Computed values

compound & system & method & remark & result \\
\hline
amorphous indium gallium oxide with an atomic In:Ga ratio of 1:5 & Ga atom (bonded to 4 O; 3.25 Å from the defect) at an O vacancy holding two H (charge 0; as two H on metals; the missing O was bonded to 3 Ga; nearest metals Ga at 1.9 Å, Ga at 1.9 Å, Ga at 2.1 Å, Ga at 3.1 Å and Ga at 3.6 Å) & LAK on r²SCAN geometries & such values missed their lab check; a learned potential made the glass & ⁷¹Ga quadrupolar coupling constant C_Q -16.8 MHz \\
amorphous In-Ga oxide (In:Ga = 1:2) & Ga atom (bonded to 4 O at 1.79 to 1.89 Å), defect-free, quenched sample 3 & LAK on r²SCAN geometries & such values missed their lab check; a learned potential made the glass & ⁷¹Ga quadrupolar coupling constant C_Q -16.6 MHz \\
amorphous indium gallium oxide with an atomic In:Ga ratio of 1:1 & Ga atom (bonded to 4 O; to 5 O without the defect; 2.38 Å from the defect) at an O vacancy holding one H (charge +1; as H on metal; the missing O was bonded to 1 In and 2 Ga; nearest metals Ga at 1.9 Å, In at 2.2 Å, Ga at 2.4 Å, Ga at 2.9 Å and Ga at 3.5 Å) & HSE06 on r²SCAN geometries & such values missed their lab check; a learned potential made the glass & ⁷¹Ga quadrupolar coupling constant C_Q -32.3 MHz \\
amorphous indium gallium oxide with an atomic In:Ga ratio of 3:1 & Ga atom (bonded to 5 O; 2.49 Å from the defect) at an O vacancy holding one H (charge -1; as H on metal; the missing O was bonded to 3 In and 1 Ga; nearest metals In at 2.1 Å, In at 2.2 Å, Ga at 2.5 Å, In at 2.7 Å and In at 3.6 Å) & LAK on r²SCAN geometries & such values missed their lab check; a learned potential made the glass; it may ionize in a larger cell; metals trap two of the electrons, and in HSE06 such forms are almost never as stable as charge +1 & ⁷¹Ga quadrupolar coupling constant C_Q 37.2 MHz \\
amorphous In-Ga-Zn oxide (In:Ga:Zn = 2:3:1) & Ga atom (bonded to 4 O; to 5 O without the defect; 2.06 Å from the defect) at an O vacancy holding one H (charge +1; as H on metal; the missing O was bonded to 1 In, 1 Ga and 2 Zn; nearest metals Zn at 1.9 Å, Zn at 2.0 Å, Ga at 2.1 Å, In at 2.4 Å and In at 3.3 Å) & HSE06 on r²SCAN geometries & such values missed their lab check; a learned potential made the glass & ⁷¹Ga quadrupolar coupling constant C_Q 46.4 MHz \\
amorphous gallium zinc oxide with an atomic Ga:Zn ratio of 1:1 & Ga atom (bonded to 4 O; 3.94 Å from the defect) at an O vacancy (charge 0; the missing O was bonded to 2 Ga and 1 Zn; nearest metals Ga at 1.2 Å, Ga at 1.6 Å, Zn at 2.1 Å, Zn at 2.8 Å and Ga at 3.2 Å) & r2SCAN & such values missed their lab check; a learned potential made the glass & ⁷¹Ga quadrupolar coupling constant C_Q -9.7 MHz; quadrupole asymmetry parameter η 0.84 \\
amorphous gallium zinc oxide with an atomic Ga:Zn ratio of 1:2 & Ga atom (bonded to 4 O; 3.32 Å from the defect) at an O vacancy holding one H (charge +1; as H on metal; the missing O was bonded to 1 Ga and 2 Zn; nearest metals Ga at 1.7 Å, Zn at 1.9 Å, Zn at 3.3 Å, Zn at 3.3 Å and Ga at 3.3 Å) & HSE06 on r²SCAN geometries & such values missed their lab check; a learned potential made the glass & ⁷¹Ga quadrupolar coupling constant C_Q -21.4 MHz \\
amorphous 3:2:1 indium-gallium-zinc oxide & Ga atom (bonded to 4 O at 1.83 to 1.93 Å), defect-free, quenched sample 3 & LAK on r²SCAN geometries & such values missed their lab check; a learned potential made the glass & ⁷¹Ga quadrupolar coupling constant C_Q 21.3 MHz \\
amorphous Ga-Zn oxide (Ga:Zn = 2:1) & Ga atom (bonded to 4 O; 3.67 Å from the defect) at an O vacancy (charge 0; the missing O was bonded to 2 Ga and 1 Zn; nearest metals Ga at 1.5 Å, Ga at 1.7 Å, Zn at 2.6 Å, Zn at 3.2 Å and Ga at 3.6 Å) & HSE06 on r²SCAN geometries & such values missed their lab check; a learned potential made the glass & ⁷¹Ga quadrupolar coupling constant C_Q 11.7 MHz \\
amorphous 2:1:3 indium-gallium-zinc oxide & Ga atom (bonded to 4 O at 1.85 to 1.89 Å), defect-free, quenched sample 3 & LAK on r²SCAN geometries & such values missed their lab check; a learned potential made the glass & ⁷¹Ga quadrupolar coupling constant C_Q -16.5 MHz \\
amorphous gallium zinc oxide with an atomic Ga:Zn ratio of 5:1 & Ga atom (bonded to 4 O; 3.44 Å from the defect) at interstitial H (charge -1; as a hydroxyl; nearest metals Ga at 2.4 Å, Ga at 2.6 Å, Zn at 2.7 Å, Ga at 3.0 Å and Ga at 3.2 Å) & LAK on r²SCAN geometries & such values missed their lab check; a learned potential made the glass; metals trap two of the electrons; includes a lasting rearrangement of the glass & ⁷¹Ga quadrupolar coupling constant C_Q -18.2 MHz \\
amorphous 2:1:2 indium-gallium-zinc oxide & Ga atom (bonded to 4 O; 1.58 Å from the defect) at an O vacancy (charge +2; the missing O was bonded to 2 In, 1 Ga and 1 Zn; nearest metals Ga at 1.6 Å, Zn at 2.1 Å, In at 2.6 Å, In at 2.8 Å and Zn at 3.4 Å) & r2SCAN & such values missed their lab check; a learned potential made the glass & ⁷¹Ga quadrupolar coupling constant C_Q 25.0 MHz; quadrupole asymmetry parameter η 0.63 \\